[r²SCAN] ZnAlSbTe (Pmm2): shear modulus G = 28 GPa, Young's modulus E = 71 GPa
[r²SCAN] orthorhombic TaRu₂ (Pnma, orthorhombic): shear modulus G = 120 GPa, Young's modulus E = 314 GPa
[r²SCAN] monoclinic ScZr₅N₆ (C2/m, monoclinic): shear modulus G = 163 GPa, Young's modulus E = 404 GPa
[r2SCAN+rVV10] BaAl2Se2S2 (Cccm): shear modulus G = 21 GPa, Young's modulus E = 53 GPa
[r²SCAN] trigonal Mg₆Se₅S (P31m, trigonal): shear modulus G = 18 GPa, Young's modulus E = 48 GPa
[r²SCAN] olivine-type Cd2GeO4 (Pnma): shear modulus G = 38 GPa, Young's modulus E = 104 GPa
[r²SCAN] tetragonal Ca₃UN₄ (I4/mmm, tetragonal): shear modulus G = 80 GPa, Young's modulus E = 199 GPa
[r2SCAN+rVV10] monoclinic La₃SbTe₃ (P2₁/m, monoclinic): shear modulus G = 16 GPa, Young's modulus E = 40 GPa
[r²SCAN] SnTe2 (P-3m1): shear modulus G = 11 GPa, Young's modulus E = 27 GPa
[r2SCAN+rVV10] orthorhombic ordered InAs₀.₂₅P₀.₇₅ (Amm2, orthorhombic): shear modulus G = 32 GPa, Young's modulus E = 84 GPa
[r²SCAN] triclinic Ca₁₃Pr₂ (P1̄, triclinic): shear modulus G = 10 GPa, Young's modulus E = 24 GPa
[r2SCAN+rVV10] monoclinic ordered CdSe₀.₂S₀.₈ (P2₁, monoclinic): shear modulus G = 15 GPa, Young's modulus E = 43 GPa
[r2SCAN+rVV10] rhombohedral Ca₂PBr (R3̄m, rhombohedral): shear modulus G = 26 GPa, Young's modulus E = 64 GPa
[r²SCAN] hexagonal K₃Se₂S (P6̄2m, hexagonal): shear modulus G = 10 GPa, Young's modulus E = 25 GPa
[r2SCAN+rVV10] Y3GaS6 (Cmc21): shear modulus G = 34 GPa, Young's modulus E = 87 GPa
[r²SCAN] tetragonal Na₄IrO₄ (I4/m, tetragonal): shear modulus G = 29 GPa, Young's modulus E = 73 GPa